Calculated properties

BiSb5Se6Te3 (space group P3m1)
functional: r2SCAN+D3(BJ)
hole effective mass (harmonic mean over directions): 0.308 m0